DFT results

Ba2PtCuBiSb [P-6m2] ((1,1) superlattice) was studied in PET-MAD-S 1.6 (machine-learned potential), where its shear modulus (Hill average) equals 23.74 GPa, its Young's modulus (Hill average) equals 61.93 GPa, its elastic constant C11 equals 94.88 GPa, its elastic constant C12 equals 50.57 GPa, its elastic constant C13 equals 32.61 GPa and its elastic constant C33 equals 67.42 GPa. CoAgCu4 [C2/m] ((2,2) superlattice) was studied in MACE-MPA-0 (machine-learned potential), where its shear modulus (Hill average) equals 39.50 GPa, its Young's modulus (Hill average) equals 107.0 GPa, its Poisson's ratio (Hill average) equals 0.354, its longitudinal speed of sound in a polycrystal equals 4.410 km/s, its transverse speed of sound in a polycrystal equals 2.096 km/s and its elastic Debye temperature equals 298.9 K. LuVCo4 [F-43m] was studied in MACE-MPA-0 (machine-learned potential), where its shear modulus (Hill average) equals 23.45 GPa, its Young's modulus (Hill average) equals 65.54 GPa, its elastic constant C11 equals 140.2 GPa, its elastic constant C12 equals 89.38 GPa, its elastic constant C44 equals 22.24 GPa and its highest zone-centre vibration of the computed cell equals 294.6 cm⁻¹. Within PET-OMat-S (machine-learned potential), Mg2CoRhGa3 [P2/m] ((2,2) superlattice) is found to have a shear modulus (Hill average) of 36.01 GPa, a Young's modulus (Hill average) of 94.08 GPa, a Poisson's ratio (Hill average) of 0.306, a longitudinal speed of sound in a polycrystal of 4.614 km/s, a transverse speed of sound in a polycrystal of 2.437 km/s and an elastic Debye temperature of 319.1 K. Cs2LaScCd2S6 [Amm2] ((2,2) superlattice) was studied in PET-OMat-S (machine-learned potential), where its shear modulus (Hill average) equals 13.65 GPa, its Young's modulus (Hill average) equals 34.40 GPa, its Poisson's ratio (Hill average) equals 0.260, its longitudinal speed of sound in a polycrystal equals 3.236 km/s, its transverse speed of sound in a polycrystal equals 1.843 km/s and its elastic Debye temperature equals 196.6 K. Within rigid-ion Morse (force field), ordered Sn0.5Ge0.5O2 [P-42_1m] ((2,2) superlattice) is found to have a shear modulus (Hill average) of 139.3 GPa, a Young's modulus (Hill average) of 351.1 GPa, a Poisson's ratio (Hill average) of 0.260, a longitudinal speed of sound in a polycrystal of 8.040 km/s, a transverse speed of sound in a polycrystal of 4.577 km/s and an elastic Debye temperature of 688.9 K. Within MACE-MPA-0 (machine-learned potential), NbWIr6 [P-3m1] ((2,2) superlattice) is found to have a shear modulus (Hill average) of 191.1 GPa, a Young's modulus (Hill average) of 492.8 GPa, a Poisson's ratio (Hill average) of 0.290, a longitudinal speed of sound in a polycrystal of 5.687 km/s, a transverse speed of sound in a polycrystal of 3.095 km/s and an elastic Debye temperature of 417.9 K. La2NiPtCu4 [Pm] (1 + 1 superlattice) was studied in PET-OMat-S (machine-learned potential), where its shear modulus (Hill average) equals 27.32 GPa, its Young's modulus (Hill average) equals 73.75 GPa, its Poisson's ratio (Hill average) equals 0.350, its longitudinal speed of sound in a polycrystal equals 3.711 km/s, its transverse speed of sound in a polycrystal equals 1.784 km/s and its elastic Debye temperature equals 223.8 K. SrCaGe2N2 [P4mm] (1 + 1 superlattice) was studied in MACE-MPA-0 (machine-learned potential), where its shear modulus (Hill average) equals 32.41 GPa, its Young's modulus (Hill average) equals 83.26 GPa, its highest zone-centre vibration of the computed cell equals 723.5 cm⁻¹, its Poisson's ratio (Hill average) equals 0.284, its longitudinal speed of sound in a polycrystal equals 4.766 km/s and its transverse speed of sound in a polycrystal equals 2.616 km/s. TaNb3Co2Ni2 [I4mm] ((1,1) superlattice) was studied in SevenNet-l3i5 (machine-learned potential), where its shear modulus (Hill average) equals 52.34 GPa, its Young's modulus (Hill average) equals 146.9 GPa, its elastic constant C11 equals 349.4 GPa, its elastic constant C12 equals 160.7 GPa, its elastic constant C13 equals 221.2 GPa and its elastic constant C33 equals 399.3 GPa. PtSiGe [P4/mmm] (2 + 2 superlattice) was studied in PET-OMAD-S (machine-learned potential), where its shear modulus (Hill average) equals 19.20 GPa, its Young's modulus (Hill average) equals 54.85 GPa, its Poisson's ratio (Hill average) equals 0.429, its longitudinal speed of sound in a polycrystal equals 3.988 km/s, its transverse speed of sound in a polycrystal equals 1.409 km/s and its elastic Debye temperature equals 185.7 K. NbMoAs2 [Imm2] ((1,1) superlattice) was studied in PET-MAD-S 1.6 (machine-learned potential), where its shear modulus (Hill average) equals 95.81 GPa, its Young's modulus (Hill average) equals 240.0 GPa, its highest zone-centre vibration of the computed cell equals 273.5 cm⁻¹, its Poisson's ratio (Hill average) equals 0.253, its longitudinal speed of sound in a polycrystal equals 5.893 km/s and its transverse speed of sound in a polycrystal equals 3.391 km/s. Cu3Ag3Al2 [P2_1/m] ((2,2) superlattice) was studied in EAM (force field), where its shear modulus (Hill average) equals 29.75 GPa, its Young's modulus (Hill average) equals 81.89 GPa, its Poisson's ratio (Hill average) equals 0.377, its longitudinal speed of sound in a polycrystal equals 4.412 km/s, its transverse speed of sound in a polycrystal equals 1.963 km/s and its elastic Debye temperature equals 265.8 K. Within PET-OMAD-S (machine-learned potential), IrGeP [Pmn21] is found to have a shear modulus (Hill average) of 108.6 GPa, a Young's modulus (Hill average) of 269.7 GPa, a Poisson's ratio (Hill average) of 0.242, a longitudinal speed of sound in a polycrystal of 5.524 km/s, a transverse speed of sound in a polycrystal of 3.221 km/s and an elastic Debye temperature of 425.3 K. Within PET-OMAD-S+D3(BJ) (machine-learned potential), SrCaMo2O8 [I-4] ((1,1) superlattice) is found to have a shear modulus (Hill average) of 36.73 GPa, a Young's modulus (Hill average) of 95.72 GPa, a highest zone-centre vibration of the computed cell of 878.8 cm⁻¹, a Poisson's ratio (Hill average) of 0.303, a longitudinal speed of sound in a polycrystal of 5.260 km/s and a transverse speed of sound in a polycrystal of 2.796 km/s. Within PET-MAD-S 1.6 (machine-learned potential), TaTiNbMo3 [P2/c] ((2,2) superlattice) is found to have a shear modulus (Hill average) of 65.92 GPa, a Young's modulus (Hill average) of 173.2 GPa, a Poisson's ratio (Hill average) of 0.313, a longitudinal speed of sound in a polycrystal of 4.889 km/s, a transverse speed of sound in a polycrystal of 2.549 km/s and an elastic Debye temperature of 332.7 K.